Crystal, Symmetry, System, Method, Remark, Result
ZB InP, -, "substitutional gallium on the phosphorus site, charge +3, spin 1/2, about Cs symmetry, nucleus: In with 4 P at 2.54 to 2.58 Å, 6.51 Å from the atom with the most spin, mean of 2 alike", DFT-HSE06, this charge is never the stable one; the isotropic part lacks core polarization, smallest-magnitude principal component of the indium-115 hyperfine interaction 9.43 MHz; indium-115 hyperfine tensor eigenvalue with the second-largest absolute value 10.0 MHz; ¹¹⁵In HFC tensor principal value of greatest magnitude 22.6 MHz
Hf1 O4 Zr1, Pc, "substitutional gallium on the hafnium site complexed with substitutional nitrogen on the oxygen site, atomically ordered alloy, global-minimum geometry for each charge state q", DFT-HSE06, not checked against measurements, "P_min (q = +2, E_F at VBM), lowest principal value of the elastic dipole tensor P_ij (P > 0 for expansion) -3.1 eV; elastic dipole P_mid (intermediate eigenvalue, positive for outward expansion of the crystal), charge +2, E_F = VBM 5.4 eV; largest principal value of the elastic dipole tensor in charge state +2 with the Fermi level at the VBM (positive for lattice expansion) 10.2 eV"
Ru1 Si1, Pm-3m, "[100] tensile test at a constant confining pressure of 4 GPa, other stresses relaxed, stress and strain measured from the hydrostatically compressed state", DFT-r2SCAN, -, bond length d of the most stretched Ru–Ru pair at a tensile strain of 0% 2.900 Å; bond length d of the most stretched Ru–Ru pair at a tensile strain of 1% 2.929 Å; bond length d of the most stretched Ru–Ru pair at a tensile strain of 2.5% 2.972 Å; bond length d of the most stretched Ru–Ru pair at a tensile strain of 5% 3.045 Å; bond length d of the most stretched Ru–Ru pair at a tensile strain of 7.5% 3.117 Å
"Si(001)-(2×1), bare except at the reaction site", -, "reaction SnH3* → SnH2* + H* (decomposition of an adsorbed fragment; the group's H moves to a surface Si atom that is three or more bonds from its site, and its Sn atom bonds to a surface Si atom that is two bonds from its site) at the two atoms of one dimer (Si-SnH3 and Si-H), 2.36 nm² slab cell", RPBE//r²SCAN+rVV10, "not checked against measurements; a state with two lone dangling bonds may have a lower, spin-polarized form", "net energy change on reaction, ΔE -0.77 eV"
SiHCl3 on an isolated h-BN monolayer (no support), -, "undissociated, 0.74 molecules/nm²", rev-vdW-DF2//r²SCAN+rVV10, not checked against measurements, "electronic adsorption energy ΔE_ads, exothermic negative -0.34 eV"
coordination of the CH2N5⁻ anion to [Hg(CH3N5)(OH)(H2O)2]⁺ in water to yield neutral [Hg(CH2N5)2(H2O)2] and release one H2O, -, "ligand, in any protonation state: 5-aminotetrazolate", DLPNO-CCSD(T)/CBS//B3LYP-D4 plus ωB97M-V/SMD solvation with no outer waters, the same calculation in ωB97M-V/SMD missed its lab check; the method's mean absolute error on like measurements is 9.5 log units, base-10 logarithm of the binding constant K at 25 °C 10.3
"amorphous multicomponent oxide with In, Ga and Zn cations in a mole ratio of 1:4:1", -, "Ga atom (neighbours O at 1.79, 1.81 and 1.86 Å; H at 1.71 Å; nearest metal Zn at 3.05 Å; 1.71 Å from the defect) at an O vacancy holding one H (charge +1; as H on metal; the missing O was bonded to 1 In, 1 Ga and 1 Zn; nearest metals Ga at 1.9 Å, In at 2.1 Å, Zn at 2.2 Å, Ga at 3.5 Å and Zn at 3.6 Å)", LAK on r²SCAN geometries, "such values missed their lab check; a learned potential made the glass; the sign means little, as η is near 1", C_Q(⁷¹Ga) 27.1 MHz; electric field gradient asymmetry parameter 0.94
monoclinic HfO2, -, "substitutional yttrium on the hafnium site complexed with the hydrogen interstitial, net spin moment: 1 μB for charge -1, 0 μB for charge -2, metastable defect configuration for charge -1", DD-r²SCAN, one charge is never the lowest (negative U); the pair isn't bound at some charges; the host also self-traps holes; such values missed their lab check, emission linewidth at 0 K for hole capture by the -2 charge state 0.55 eV
the gas-phase oxidative addition RhH(CO)3 + CH3CH2I → RhH(C2H5)I(CO)3, -, -, r²SCAN-D4//ωB97X-D3(BJ), the same calculation in ωB97M-V missed its lab check on activation energies; backside and radical paths weren't searched, "enthalpy of activation at 298 K (singlet pathway, from separated reactants) 89.8 kJ mol⁻¹"
P21/c Hf0.5Zr0.5O2 with 9.38% of the cations replaced by La and 9.38% by P, -, "no applied stress, one SQS realization with cell contents Hf13Zr13La3P3O64", DFT-HSE06, not checked against measurements, "shortest lattice parameter of the pseudocubic cell 5.167 Å; pseudocubic lattice parameter b_pc, with a_pc ≤ b_pc ≤ c_pc 5.187 Å; max(a_pc, b_pc, c_pc) 5.474 Å"
P42/nmc tetragonal ZrO2 containing 6.25% yttrium and 3.12% tungsten on the metal sites, -, "no applied stress, one SQS realization with cell contents Zr29Y2WO64", HSE06 on r²SCAN+rVV10 geometries, not checked against measurements, calculated band gap (counting any defect levels) 4.43 eV
Si–C bond cleavage in the SiC or SiCO cluster model SiF3-C(SiH3)3 by HF2⁻ in aqueous solution, -, "3 additional explicit H₂O, etchant at 1 mol L⁻¹, associative reaction path", PBE0-D3(BJ)/SMD//B3LYP-D4, "this method missed its lab check; in ωB97M-V/SMD it lies below a neighboring minimum, so is no barrier from that side", Gibbs energy ΔG of the 2-fold H-transfer transition state TS4 referenced to the separate reactants at 25 °C 71.4 kJ mol⁻¹
glassy Al3O3N, -, "one triplet O2 molecule, at the bottleneck of one simulation cell, centered 1.08 Å from the nearest atom of the unperturbed glass, shortest guest–host contact O···Al 2.01 Å", r²SCAN+rVV10, "not checked against measurements; a learned potential made the glass; bonds of the glass change; the search can miss sites where the gas takes an electron or reacts; for the intact gas, which may also react with the glass; the gas is partly an ion, which semilocal DFT favours; some of the gas's spin passes to the glass; the barrier is only a lower bound for its path", "E_a for permeation (highest transition state on the easiest route through the glass vs. the free gas) 3.52 eV; percolation barrier for diffusion through the glass, measured from the deepest site 1.75 eV; ZPVE contribution to the permeation energy barrier 0.05 eV"
"lithium- and tantalum-codoped wurtzite GaN, with 4.17% and 4.17% of cation sites occupied, respectively", -, "no applied stress, one SQS realization with cell contents Ga44Li2Ta2N48", r²SCAN+rVV10, -, mean atomic charge of Ga from Bader analysis 1.66 e; mean atomic charge of Li from Bader analysis 0.87 e; mean atomic charge of Ta from Bader analysis 2.52 e; mean atomic charge of N from Bader analysis -1.67 e
"Si(OH)3-NHSiH3 + HF reaction in water (Si–N bond breaking, silicon nitride cluster model)", -, "2 additional explicit H₂O, etchant at 1 mol L⁻¹, associative reaction path", PBE0-D3(BJ)/SMD//B3LYP-D4, this method missed its lab check, "Gibbs free energy of the reactant complex relative to the separated reactants at 25 °C 16.0 kJ mol⁻¹; free energy of the Si–F bond-forming transition state TS1 relative to the isolated reactants at 25 °C 56.6 kJ mol⁻¹; G(adduct intermediate) − G(separated reactants) at 25 °C -8.8 kJ mol⁻¹; ΔG of TS2 vs. separated reactants (Si–N cleavage, 25 °C) 6.3 kJ mol⁻¹; relative free energy of the product complex (PC) at 25 °C, with the sum of the isolated reactants set to zero -36.0 kJ mol⁻¹"
reaction Ti(CH3)2Cp2* → Ti(CH3)2(Cp)* + (Cp)* on Si-terminated C54-TiSi2(111) precovered with 8.8 Cl per nm², -, simulation cell of 1.82 nm² in the surface plane, harmonic transition-state theory on optB88-vdW//rev-vdW-DF2, "the same calculation in rev-vdW-DF2 missed its lab check on clean surfaces' barriers; the surface itself rearranges; the layer rearranges into a lower form than its reference; the barrier may be far too high, as the path may not begin at the reactant's lowest pose; counts from the reactant's rearranged layer; the top may be too high, as its layer is in a higher form than the reactant's; may include a further rebuilding of the surface; a lower path may have been missed; only an estimate, as no saddle converged; may be too fast, as any rise to the separated fragments isn't counted", "200 °C forward rate constant, log10(k/s⁻¹) -8.4; 300 °C forward rate constant, log10(k/s⁻¹) -4.6; 400 °C forward rate constant, log10(k/s⁻¹) -2.0"
"Ga_Zn-doped MgZnO2 (Pmc21) at 12.5% site fraction, 2.6×10²¹ Ga/cm³", -, "ordered alloy supercell, periodic charge-neutral doping, pristine r2SCAN lattice constants, SOC not included", TASK on r²SCAN geometries, not checked against measurements, number of conduction electrons per impurity atom 1
Ti2AlC, P63/mmc, Au on Ti's site, PBEsol on r²SCAN geometries, not checked against measurements, "Au impurity formation energy, referenced to bulk Au and bulk Ti 3.09 eV"
glassy GeSe, -, "reaction Ge-Ge + HF → Ge-F + H-Ge of one molecule with one Ge-Ge bond, at one 2.5 Å bond picked for a low product, with the attacked Ge bonded to 3 Se and 1 Ge, and the leaving Ge to 4 Ge at angles of 82°, 107° and 112° to the bond", r²SCAN+rVV10, this method missed its lab check on reaction energies; a learned potential made the glass, G(products) − G(reactants) at 25 °C with each gas at 1 bar 0.19 eV; G(products) − G(reactants) at 400 °C with each gas at 1 bar 0.75 eV; G(products) − G(reactants) at 900 °C with each gas at 1 bar 1.45 eV
amorphous InGaZnO4 of low density (5.53 g/cm³), -, "O atom (bonded to 4 In; 2.54 Å from the defect) at an O vacancy (charge 0; the missing O was bonded to 2 In and 2 Ga; nearest metals Ga at 1.8 Å, In at 1.9 Å, Ga at 2.4 Å, In at 2.6 Å and Ga at 3.4 Å)", LAK on r²SCAN geometries, such values missed their lab check; a learned potential made the glass, nuclear quadrupole coupling constant C_Q of ¹⁷O -1.67 MHz
Al3 Ti1, I4/mmm, "molybdenum diffusing by the vacancy mechanism, Mo_Al + V_Al start, lowest-energy pair with Mo on the Ti site, rich limits from the elemental phases or spontaneous vacancy formation, competing phases ignored", RPBE on r²SCAN geometries, "the same calculation in r2SCAN missed its lab check; a lower, disordered structure isn't counted; an upper bound; diffusion in real samples may be far faster", "activation energy of diffusion with equilibrium vacancies, Ti-rich 2.64 eV; activation energy of diffusion with equilibrium vacancies, Al-rich 3.16 eV"
α-Al2O3, -, "substitutional molybdenum on the aluminum site, charge 0, spin 3/2, about C3 symmetry, nucleus: Mo with 6 O at 2.03 to 2.08 Å, part of the defect and with the most spin", PBEsol on HSE06 geometries, "transition-metal guests' couplings missed their lab check; the orbital term is left out, and may be large", isotropic hyperfine coupling constant a_iso of ⁹⁵Mo 64.4 MHz; molybdenum-95 axial hyperfine coupling b (A∥ = a + 2b) -0.59 MHz
gaseous CoOF, -, name: fluorooxocobalt, binary-encounter-Bethe (BEB) theory on G0W0 levels//ωB97X-D3(BJ), not checked against measurements, total ionization cross section at an incident electron energy of 15 eV 0.388 Å²; total ionization cross section at an incident electron energy of 20 eV 1.52 Å²; total ionization cross section at an incident electron energy of 30 eV 3.25 Å²; total ionization cross section at an incident electron energy of 50 eV 5.08 Å²; total ionization cross section at an incident electron energy of 70 eV 5.82 Å²; total ionization cross section at an incident electron energy of 100 eV 6.20 Å²
MoCl5 on the Si-terminated tetragonal MoSi2(112) surface at an initial I coverage of 5.6 atoms/nm², -, simulation cell of 1.24 nm² in the surface plane, rev-vdW-DF2, "the surface itself rearranges; the layer rearranges into a higher form than its reference, and a lower one may exist; the search may have missed a lower arrangement of the layer", "adsorbate net charge from Bader charge analysis -0.88 e; work function change upon adsorption, ΔΦ 0.52 eV; highest harmonic vibrational frequency of the adsorbate 367 cm^-1"